Formula	System	Functional	Remark	Result
anatase TiO$_2$ (I41/amd) doped with F on 1.56% of the O sites (9.1×10²⁰ cm⁻³)	periodic array of neutral dopants, at the undoped r2SCAN lattice, no spin-orbit coupling	TASK on r2SCAN geometries	not checked against measurements	Fermi level above the conduction band edge (undoped host with as many electrons in rigid bands) 0.302 eV; density of states at the Fermi level (undoped host with as many electrons in rigid bands) 5.5e+21 per eV per cm³
GaAlAs2 (P-4m2) with Se on 6.25% of the As sites (1.4×10²¹ cm⁻³)	ordered alloy, periodic array of neutral dopants, at the undoped r2SCAN lattice, no spin-orbit coupling	r2SCAN	not checked against measurements; the sampled k-points may miss some valleys	Fermi level above the conduction band edge 0.535 eV
niobium-doped α-Ga$_2$O$_3$, R-3c, with Nb substituting for 1.56% of the Ga atoms (6.5×10²⁰ /cm³)	periodic array of neutral dopants, at the undoped r2SCAN lattice, no spin-orbit coupling	r2SCAN	not checked against measurements; dopant states pin the Fermi level, so the carrier count is an estimate	Fermi level above the conduction band edge (undoped host with as many electrons in rigid bands) 0.374 eV; density of states at the Fermi level (undoped host with as many electrons in rigid bands) 6.5e+20 per eV per cm³
CdSe:Al (wurtzite, P6₃mc) with Al replacing 1.39% of the Cd atoms (2.4×10²⁰ cm⁻³)	periodic array of neutral dopants, at the undoped r2SCAN+rVV10 lattice, no spin-orbit coupling	TASK on r2SCAN geometries	not checked against measurements	Fermi level above the conduction band edge (undoped host with as many electrons in jellium) 0.687 eV
InGaZnO4 (R3m) with Ti on 25% of the Zn sites (3.1×10²¹ cm⁻³)	crystal with Ga and Zn in separate layers, periodic array of neutral dopants, at the undoped r2SCAN lattice, site symmetry m, no spin-orbit coupling	TASK on r2SCAN geometries	not checked against measurements; another form is close in energy, and other methods may prefer it; dopant states pin the Fermi level, so the carrier count is an estimate	Fermi level above the conduction band edge (undoped host with as many electrons in rigid bands) 1.774 eV; density of states at the Fermi level (undoped host with as many electrons in rigid bands) 3e+21 per eV per cm³
BP (space group F-43m) doped with 6.7×10²⁰ cm⁻³ Ge occupying 1.56% of the B sublattice	periodic array of neutral dopants, at the undoped r2SCAN lattice, no spin-orbit coupling	HSE06 on r2SCAN geometries	not checked against measurements	Fermi level above the conduction band edge (undoped host with as many electrons in rigid bands) 0.200 eV; density of states at the Fermi level (undoped host with as many electrons in rigid bands) 5.2e+21 per eV per cm³
cubic SiC (3C, F-43m) with 3.12% of the silicon atoms replaced by selenium (1.5×10²¹ cm⁻³)	periodic array of neutral dopants, at the undoped r2SCAN lattice, site symmetry -43m, no spin-orbit coupling	LAK on r2SCAN geometries	not checked against measurements; another form is close in energy, and other methods may prefer it	Fermi level above the conduction band edge (undoped host with as many electrons in rigid bands) 0.940 eV; density of states at the Fermi level (undoped host with as many electrons in rigid bands) 5.6e+21 per eV per cm³
MgZnO2 (Pmc21) with Nb on 6.25% of the Zn sites (1.3×10²¹ cm⁻³)	ordered alloy, periodic array of neutral dopants, at the undoped r2SCAN lattice, no spin-orbit coupling	LAK on r2SCAN geometries	not checked against measurements	Fermi level above the conduction band edge (undoped host with as many electrons in jellium) 1.086 eV
hydrogen-doped c-SrTiO$_3$ (Pm-3m) (H on 2.08% of O sites, 1.0×10²¹ H atoms per cm³)	periodic array of neutral dopants, at the undoped r2SCAN lattice, no spin-orbit coupling	LAK on r2SCAN geometries	not checked against measurements	Fermi level above the conduction band edge (undoped host with as many electrons in jellium) 0.149 eV
MgZnO$_2$:Ce (Pmc2₁, No. 26) with Ce substituting for 3.12% of the Mg (6.6×10²⁰ cm⁻³)	ordered alloy, periodic array of neutral dopants, at the undoped r2SCAN lattice, no spin-orbit coupling	TASK on r2SCAN geometries	not checked against measurements	Fermi level above the conduction band edge (undoped host with as many electrons in jellium) 0.691 eV
InGaZnO$_4$:Sc (R3m, 11.1% substitution on the Zn site, [Sc] = 1.4×10²¹ cm⁻³)	crystal with Ga and Zn in separate layers, periodic array of neutral dopants, at the undoped r2SCAN lattice, no spin-orbit coupling	r2SCAN	not checked against measurements	Fermi level above the conduction band edge (undoped host with as many electrons in jellium) 1.344 eV
CdS:Ga (wurtzite, P6₃mc) with Ga replacing 2.78% of the Cd atoms (5.5×10²⁰ cm⁻³)	periodic array of neutral dopants, at the undoped r2SCAN+rVV10 lattice, no spin-orbit coupling	HSE06 on r2SCAN geometries	not checked against measurements	Fermi level above the conduction band edge (undoped host with as many electrons in rigid bands) 0.954 eV; density of states at the Fermi level (undoped host with as many electrons in rigid bands) 1.2e+21 per eV per cm³